First-principles data

DFT-HSE06 predicts that tetragonal Al$_3$Pt$_4$Ti [P4/mmm] (remark: doubtful: it includes the strain energy of another functional's geometry) has a formation energy from the elements of -1.10 eV per atom.
rVV10 predicts that trigonal W$_2$NbTaSe$_6$Te$_2$ [P3m1] has a formation energy from the elements of -0.34 eV per atom.
DFT-PBEsol predicts that ZrTi3N4 [Pm-3m] has a formation energy from the elements of -1.89 eV per atom.
DFT-r2SCAN gives Ca2OsBiO6 [R-3] a formation energy from the elements of -2.04 eV per atom.
DFT-PBEsol predicts that rhombohedral AgMgCl$_3$ [R-3] has a formation energy from the elements of -1.31 eV per atom.
SevenNet-0 (machine-learned potential) gives ilmenite SnCdO$_3$ a formation energy from the elements of -1.47 eV per atom.
DFT-PBEsol predicts that Ba2ZnF6 [I4/mmm] has a formation energy from the elements of -3.38 eV per atom.
DFT-r2SCAN predicts that La2CoRu2Ni [C2/m] has a formation energy from the elements of -0.19 eV per atom.
rev-vdW-DF2 predicts that Hf2TiTe6 [C2/m] has a formation energy from the elements of -0.76 eV per atom.
DFT-PBEsol gives monoclinic In$_6$Se$_5$ [C2/m] a formation energy from the elements of -0.35 eV per atom.
PBE+U predicts that orthorhombic Sn$_2$Gd$_2$Er$_3$P [Amm2] has a formation energy from the elements of -0.78 eV per atom.
DFT-r2SCAN gives Fe2Ga [P-3m1] a formation energy from the elements of -0.12 eV per atom.
DFT-PBEsol predicts that cubic Hg$_3$La$_3$Sb$_4$ [I-43d] has a formation energy from the elements of -0.65 eV per atom.
AM05 predicts that trigonal Ti$_2$ZrCa$_3$O$_9$ [P-3m1] (remark: doubtful: it includes the strain energy of another functional's geometry) has a formation energy from the elements of -3.18 eV per atom.
DFT (LDA) gives tetragonal CaK$_2$Cl$_4$ [I4/mmm] (remark: doubtful: it includes the strain energy of another functional's geometry) a formation energy from the elements of -2.28 eV per atom.
SCAN predicts that orthorhombic Mg$_2$PSb$_3$ [Cmc2$_1$] (remark: doubtful: it includes the strain energy of another functional's geometry) has a formation energy from the elements of -0.03 eV per atom.
DFT-r2SCAN gives YV2Co2 [I4/mmm] (remark: doubtful: it includes the strain energy of another functional's geometry) a formation energy from the elements of -0.07 eV per atom.
DFT (LDA) predicts that BeCu2GeSe4 [I-4] has a formation energy from the elements of -0.38 eV per atom.
DFT-HSE06 predicts that monoclinic Ag$_2$SbGaTe$_4$ [C2] has a formation energy from the elements of -0.18 eV per atom.
PET-OMat-S (machine-learned potential) gives ZrPtSi [P63mc] a formation energy from the elements of -1.05 eV per atom.
rev-vdW-DF2 gives trigonal Ga$_4$Cu$_4$Se$_7$Te [P3m1] a formation energy from the elements of -0.16 eV per atom.
rVV10 gives AsSe2 [R-3m] (remark: doubtful: it relaxed to a cell whose proportions differ from the given one's by over 8%) a formation energy from the elements of 0.03 eV per atom.
PET-MAD-S 1.6 (machine-learned potential) predicts that tetragonal BiIn$_4$Se$_3$ [I4/mmm] has a formation energy from the elements of -0.44 eV per atom.
SG4 predicts that tetragonal Sn$_4$Cu$_5$ [I4/mmm] (remark: doubtful: it includes the strain energy of another functional's geometry) has a formation energy from the elements of 0.05 eV per atom.
MACE-MPA-0 (machine-learned potential) gives orthorhombic NiFeRh$_4$Zr$_2$ [Cmmm] a formation energy from the elements of -0.57 eV per atom.
DFT-r2SCAN predicts that Zr4PdSi4 [C2/m] has a formation energy from the elements of -0.99 eV per atom.
MACE-MPA-0 (machine-learned potential) gives trigonal Ir$_4$VSi$_5$ [P3m1] a formation energy from the elements of -0.47 eV per atom.
DFT-PBEsol predicts that Ti3Co2RuSi3 [Amm2] has a formation energy from the elements of -0.86 eV per atom.
r²SCAN+D3(BJ) gives orthorhombic PaRbF$_6$ [Cmme] a formation energy from the elements of -3.78 eV per atom.
DFT (LDA) gives trigonal Pt$_3$SnHfSe$_{10}$ [P3m1] (remark: doubtful: it includes the strain energy of another functional's geometry) a formation energy from the elements of -0.54 eV per atom.
DFT-PBEsol gives TiAuTl2 [P4/mmm] a formation energy from the elements of -0.01 eV per atom.
DFT (LDA) predicts that trigonal CuV$_2$ [P-3m1] (remark: doubtful: it includes the strain energy of another functional's geometry) has a formation energy from the elements of 0.20 eV per atom.